Computed values

With Stillinger-Weber (force field), we obtain for wurtzite ZnS (P63mc) (started as wurtzite) a total energy with respect to the R3m structure (form 1) of 0.00 meV per atom.